{"formula": "La5Al2Te2", "sg": "Cmce", "xc": "r²SCAN+rVV10", "mean Bader basin volume V_Bader of La [Å^3]": 27.1, "mean Bader basin volume V_Bader of Al [Å^3]": 33.7, "mean Bader basin volume V_Bader of Te [Å^3]": 42.4}
{"formula": "tetragonal Ti4TaZn5", "sg": "No. 123", "xc": "r2SCAN", "mean Bader basin volume V_Bader of Ti [Å^3]": 12.2, "mean Bader basin volume V_Bader of Ta [Å^3]": 16.6, "mean Bader basin volume V_Bader of Zn [Å^3]": 17.8}
{"formula": "trigonal LaCu3S3", "sg": "No. 162", "xc": "r2SCAN", "mean Bader basin volume V_Bader of La [Å^3]": 20.4, "mean Bader basin volume V_Bader of Cu [Å^3]": 13.2, "mean Bader basin volume V_Bader of S [Å^3]": 23.8}
{"formula": "tetragonal SrCaB12", "sg": "No. 123", "xc": "r2SCAN", "mean Bader basin volume V_Bader of Sr [Å^3]": 16.6, "mean Bader basin volume V_Bader of Ca [Å^3]": 13.2, "mean Bader basin volume V_Bader of B [Å^3]": 9.5}
{"formula": "hexagonal DyPdPb", "sg": "No. 189", "xc": "r2SCAN", "mean Bader basin volume V_Bader of Dy [Å^3]": 17.4, "mean Bader basin volume V_Bader of Pd [Å^3]": 23.5, "mean Bader basin volume V_Bader of Pb [Å^3]": 26.5}
{"formula": "tetragonal Pd14GaSn", "sg": "No. 123", "xc": "r2SCAN", "mean Bader basin volume V_Bader of Pd [Å^3]": 15.4, "mean Bader basin volume V_Bader of Ga [Å^3]": 11.9, "mean Bader basin volume V_Bader of Sn [Å^3]": 14.5}
{"formula": "orthorhombic dizirconium carbide", "sg": "No. 62", "xc": "r2SCAN", "mean Bader basin volume V_Bader of Zr [Å^3]": 18.1, "mean Bader basin volume V_Bader of C [Å^3]": 15.8}
{"formula": "C13H9N3O6S4", "sg": "P-1", "xc": "r²SCAN+rVV10", "mean Bader basin volume V_Bader of C [Å^3]": 9.9, "mean Bader basin volume V_Bader of H [Å^3]": 5.7, "mean Bader basin volume V_Bader of O [Å^3]": 16.0, "mean Bader basin volume V_Bader of N [Å^3]": 6.9, "mean Bader basin volume V_Bader of S [Å^3]": 24.5}
{"formula": "monoclinic GeVF5", "sg": "No. 15", "xc": "r²SCAN+U", "mean Bader basin volume V_Bader of Ge [Å^3]": 17.9, "mean Bader basin volume V_Bader of V [Å^3]": 7.9, "mean Bader basin volume V_Bader of F [Å^3]": 14.6}
{"formula": "Zr2N2Se", "sg": "Immm", "xc": "r2SCAN", "mean Bader basin volume V_Bader of Zr [Å^3]": 11.9, "mean Bader basin volume V_Bader of N [Å^3]": 15.3, "mean Bader basin volume V_Bader of Se [Å^3]": 35.5}
{"formula": "Sr3In2(SeO3)6", "sg": "R-3c", "xc": "r2SCAN", "mean Bader basin volume V_Bader of Sr [Å^3]": 17.3, "mean Bader basin volume V_Bader of In [Å^3]": 11.5, "mean Bader basin volume V_Bader of Se [Å^3]": 17.0, "mean Bader basin volume V_Bader of O [Å^3]": 15.8}
{"formula": "cubic Ca3Tl", "sg": "No. 225", "xc": "r2SCAN", "mean Bader basin volume V_Bader of Ca [Å^3]": 20.4, "mean Bader basin volume V_Bader of Tl [Å^3]": 69.3}
{"formula": "cubic K2NaMoF6", "sg": "No. 225", "xc": "r²SCAN+U", "mean Bader basin volume V_Bader of K [Å^3]": 19.9, "mean Bader basin volume V_Bader of Na [Å^3]": 7.2, "mean Bader basin volume V_Bader of Mo [Å^3]": 12.3, "mean Bader basin volume V_Bader of F [Å^3]": 15.7}
{"formula": "triclinic FeCl3F4", "sg": "No. 2", "xc": "r²SCAN+U+rVV10", "mean Bader basin volume V_Bader of Fe [Å^3]": 7.3, "mean Bader basin volume V_Bader of Cl [Å^3]": 23.4, "mean Bader basin volume V_Bader of F [Å^3]": 14.8}
{"formula": "tetragonal Zr4IrZn", "sg": "No. 97", "xc": "r2SCAN", "mean Bader basin volume V_Bader of Zr [Å^3]": 18.7, "mean Bader basin volume V_Bader of Ir [Å^3]": 26.0, "mean Bader basin volume V_Bader of Zn [Å^3]": 18.3}
{"formula": "NbSi", "sg": "Pnma", "xc": "r2SCAN", "mean Bader basin volume V_Bader of Nb [Å^3]": 14.6, "mean Bader basin volume V_Bader of Si [Å^3]": 16.1}